Computed values

r2SCAN+rVV10 predicts that Ba2P7I (P21/m, #11) (remark: without LO-TO splitting) has a top zone-centre optical mode of 474 cm-1.